We ran HSE06 on a Mn dopant on a Ga site in cubic GaP (q = 0, S = 2, approx. C3v) and found that its net spin on all the Ga atoms is 0.10 electrons, its net spin on all the Mn atoms is 4.44 electrons and its net spin on all the P atoms is -0.54 electrons.
When the complex formed by a W dopant on an In site and a Li dopant on a Zn site in Ga1 In1 O4 Zn1 [P2/m, monoclinic] (Ga and Zn ordered in rows, charge 0, spin 1, on the In site with 6 O at a mean 2.19 Å, about C1 symmetry) is calculated with r2SCAN on HSE06 geometries (remark: sensitive to the k-mesh), the net spin on all the Ga atoms is 0.01 electrons, the net spin on all the In atoms is 0.09 electrons, the net spin on all the Li atoms is 0.00 electrons, the net spin on all the O atoms is 0.41 electrons, the net spin on all the W atoms is 1.49 electrons and the net spin on all the Zn atoms is 0.01 electrons.
We ran HSE06 on the complex formed by a Ti dopant on a Ga site and a Li dopant on a Ga site in β-Ga2O3 [C2/m, monoclinic] (charge +1, spin 1, on the Ga site with 4 O at a mean 1.84 Å and the Ga site with 6 O at a mean 2.00 Å, about C1 symmetry) and found that its net spin on all the Ga atoms is -0.04 electrons, its net spin on all the Li atoms is -0.01 electrons, its net spin on all the O atoms is 2.05 electrons and its net spin on all the Ti atoms is 0.00 electrons.